Simulation summary

Task: estimate the r2SCAN+U result for monoclinic Ni3MnP4O16 (space group Pm, monoclinic).
Answer: resistivity times mean free path along worst axis 359 ×10⁻¹⁶ Ω m² and spin polarisation of current 100 %

Q: What does r2SCAN+rVV10 shifted to the HSE06 gap give for trigonal La2TeS2 (space group P-3m1, trigonal)?
A: The refractive index at 589 nm (across c) is 2.75 and the refractive index at 589 nm (along c) is 2.72.

Q: What does r2SCAN+U shifted to the HSE06 gap give for triclinic V2O3F2 (space group P-1, triclinic)?
A: The refractive index at 589 nm (at 15° from c) is 2.33, the refractive index at 589 nm (at 33° from b) is 2.50 and the refractive index at 589 nm (at 25° from a) is 2.73.

Q: What does HSE06 give for tetragonal Na2KCsTe2 (space group P4mm, tetragonal)?
A: The calculated band gap is 2.74 eV.